Q: What does r2SCAN meta-GGA give for KBa$_3$Sr$_4$Ir$_4$Ta$_4$O$_{24}$ (P$\bar{4}$2m)?
A: The magnetic moment is 0.00 μB/atom.

Task: estimate the r2SCAN meta-GGA result for Fe$_3$Co$_4$Si (Im$\bar{3}$m).
Answer: bulk modulus 210 GPa

Task: estimate the r2SCAN meta-GGA result for RhIrO$_4$ (Cmmm).
Answer: density 9.46 g/cm³, energy above competing phases -9 meV/atom, cohesive energy 4.97 eV/atom and states at Fermi level 0.40 per eV per atom

Q: What does r2SCAN meta-GGA give for a (0 1 1)-oriented surface of orthorhombic NiGe (remark: on (011), with the saddle 0.12 eV below the gas)?
A: The barrier to splitting gaseous H2S in r2SCAN is 0.00 eV.

Task: estimate the r2SCAN meta-GGA result for NaCa$_3$Hf$_4$N$_8$ (R$\bar{3}$m).
Answer: shear modulus 118 GPa and Young's modulus 288 GPa

Task: estimate the r2SCAN meta-GGA result for Fe$_5$CoGa$_2$ (P4/mmm).
Answer: density 8.21 g/cm³, energy above competing phases 23 meV/atom, cohesive energy 4.35 eV/atom and states at Fermi level 0.33 per eV per atom

Q: What does r²SCAN+rVV10 give for Zn$_4$Be$_3$H$_4$Te$_5$ (P$\bar{4}$)?
A: The volume is 20.6 Å³/atom.

Task: estimate the r2SCAN meta-GGA result for LiMgZnBeScSe$_5$ (P1).
Answer: bulk modulus 56 GPa

Q: What does r²SCAN+U+rVV10 give for ZnMo$_2$F$_{12}$ (R$\bar{3}$) (remark: the magnetic order is undecided)?
A: The magnetic moment is 0.13 μB/atom.

Task: estimate the r2SCAN meta-GGA result for a (1 2 1)-oriented surface of Pa$_3$O (Immm).
Answer: work function 3.25 eV

Task: estimate the r2SCAN meta-GGA result for anti-Ruddlesden-Popper Ba$_4$Sb$_2$O.
Answer: magnetic moment 0.00 μB/atom

Q: What does r2SCAN meta-GGA give for SrSc8Mg23 (P4/mmm)?
A: The density is 2.23 g/cm³, the energy above competing phases is 33 meV/atom, the cohesive energy is 2.30 eV/atom and the states at Fermi level is 0.69 per eV per atom.

Task: estimate the r2SCAN meta-GGA result for v$_{\mathrm{S}}^{×}$ in Li$_4$Ca$_4$Si$_2$S$_5$ (R$\bar{3}$m) (in the sulfur-rich limit).
Answer: formation energy 5.12 eV

Q: What does r2SCAN meta-GGA give for ordered In$_{0.5}$Ga$_{1.5}$O$_3$ (P$\bar{1}$)?
A: The bulk modulus is 165 GPa.

Q: What does r2SCAN meta-GGA give for ordered Ni$_3$Cd$_{0.5}$Zn$_{0.5}$B$_2$ (C2/m)?
A: The volume is 9.7 Å³/atom.

Task: estimate the r2SCAN meta-GGA result for YCuSe$_2$ (P3m1).
Answer: magnetic moment 0.00 μB/atom